First-principles data

ScPd in Cmcm was studied in DFT-r2SCAN, where its density of states within about 0.2 eV of the Fermi level equals 0.654 states/eV per atom and its mean Fermi velocity equals 4.433 10⁵ m/s. The (111) surface of Ni6BSn2 in Fm-3m (13.0 Å film) was studied in DFT-r2SCAN, where its density of states within about 0.2 eV of the Fermi level equals 0.659 states/eV per atom. Within DFT-PBEsol, the (0001) face of Ag3ZnIn3 in P63/mmc (6.7 Å slab) is found to have a density of states within about 0.2 eV of the Fermi level of 0.565 states/eV per atom. Within DFT-PBEsol, the (1 0 0) face of VRuNiGa in I-4m2 (3.8 Å slab) is found to have a density of states within about 0.2 eV of the Fermi level of 0.812 states/eV per atom.